Calculated properties

We ran SevenNet-0+D3(BJ) (machine-learned potential) on an Al-on-Zn substitution in MgZnO$_2$ (No. 115) (site fraction 1/8) and found that its substitution energy is -2.8 eV.
When the (001) surface of Ti (Fm-3m) (8.1 Å film) is calculated with PBEsol, the mean nearest-neighbour distance is 2.732 Å, the extent of the slab's atomic coordinates along the surface normal is 6.081 Å and the closest atom–atom distance is 2.732 Å.
When ReGe$_2$(100) (No. 12) (16.0 Å thick film) is calculated with HSE06, the theoretical bandgap is 0.0 eV.
We ran LDA on Pd$_2$Ni$_3$(100) (No. 12) (11.2 Å thick film) and found that its work function φ is 5.1 eV.
When MgPbO$_2$(100) (No. 129) (6.0 Å thick film) is calculated with LAK, the ionization energy is 4.8 eV.
When Mg$_3$Si$_2$GeN$_3$P$_3$ (No. 157) is calculated with PBEsol, the ⟨ε$_∞$⟩ is 7.499 and the n$_∞$ (orientational average) is 2.738.
We ran PBE on a neutral Cs vacancy in Cs2HfI6 (Fm-3m) (36-atom cell, from the pure elements) and found that its defect formation energy is 4.0 eV.
When a neutral vacant Co site (site 2 of 3) in Fe$_6$Co$_5$Ni (No. 47) (relative to the pure elements, supercell of 24 atoms) is calculated with PBE, the defect formation energy is 1.5 eV.
When a sheet of WMoTe3S is calculated with PBE, the mean nearest-neighbour distance is 2.603 Å, the height difference Δz between the highest and lowest atoms is 3.816 Å, the lattice constant a is 3.387 Å, the cell length b is 6.305 Å, the mean interatomic distance between tellurium and its 3 nearest neighbouring atoms is 2.808 Å and the mean interatomic distance between sulfur and its 3 nearest neighbouring atoms is 2.406 Å.
When a neutral In-on-Sc antisite defect in Sc$_2$InAlN$_4$ (No. 47) (relative to the pure elements, supercell of 32 atoms) is calculated with PET-MAD-S 1.6 (machine-learned potential), the defect formation energy is 4.7 eV.
When the (001) surface of rock-salt TiN (Fm-3m) (10.6 Å film) is calculated with LDA (VWN) (remark: doubtful: it includes the strain energy of another functional's geometry), the surface energy σ is 1.8 J m⁻².
When Hf$_2$TaGe$_4$Si$_2$ (No. 21) is calculated with PBEsol, the ρ is 10.04 g/cm^3, the mean nearest-neighbour distance is 2.656 Å, the lattice constant a is 4.957 Å, the cell length b is 8.597 Å, the lattice parameter c is 6.864 Å and the mean interatomic distance between tantalum and its 10 nearest neighbouring atoms is 2.792 Å.
When Al2TeSe (R3m) is calculated with PBE+D3(BJ), the lattice constant a is 3.901 Å, the lattice parameter c is 49.74 Å, the ρ is 3.960 g/cm^3, the mean nearest-neighbour distance is 2.547 Å and the mean interlayer distance is 8.290 Å.
We ran PBEsol on Li$_4$TaBiNb$_2$O$_{12}$ (No. 5) (remark: doubtful) and found that its hole conductivity effective mass (directional harmonic mean) is 2.167 mₑ.
We ran PBEsol on TaNbRu$_2$(110) (No. 123) (4.3 Å thick film) and found that its average DOS within approximately ±0.2 eV of the Fermi level is 0.980 states/eV per atom.
When MoCu$_2$Al(110) (No. 123) (7.9 Å thick film) is calculated with PBE, the work function φ is 4.4 eV.
When a N-on-O substitution (site 3 of 5) in Li$_2$H$_2$SeO$_5$ (No. 4) (10% N substitution) is calculated with PBEsol, the net spin magnetic moment per cell is 1 μB and the maximum local spin moment is 0.552 μB.
When W$_4$S$_7$Te (No. 156) is calculated with PBE+D3(BJ), the lattice constant a is 3.192 Å and the lattice parameter c is 24.65 Å.
We ran PBEsol on L10 FePt(110) (9.5 Å thick film) (remark: doubtful) and found that its near-E$_F$ spin polarization is -49.98 %.
When Hf$_2$Zr$_2$C$_3$N(11$\bar{2}$0) (No. 166) (4.9 Å thick film) is calculated with r²SCAN+rVV10 (remark: doubtful: it includes the strain energy of another functional's geometry), the surface energy σ is 3.9 J m⁻².
We ran PBE on a Zr-on-Nb substitution in TaNbO$_5$ (No. 6) (site fraction 1/4) and found that its lattice constant a is 3.888 Å, its cell length b is 3.900 Å, its lattice parameter c is 6.852 Å, its mean dopant-site bond length (CN = 6) is 2.103 Å and its ΔV$_{atom}$/V$_{atom}$ is 1.720 %.
When Zr$_2$NC(11$\bar{2}$0) (No. 166) (4.9 Å thick film) is calculated with PBEsol, the work function φ is 3.4 eV.
When a neutral vacant Zr site in a sheet of YZrCl$_2$ (relative to the pure elements, supercell of 36 atoms) is calculated with r2SCAN (remark: doubtful: it includes the strain energy of another functional's geometry), the defect formation energy is 2.8 eV.
When GeSiO$_4$(001) (No. 113) (11.2 Å thick film) is calculated with PBEsol, the surface energy σ is 2.6 J m⁻².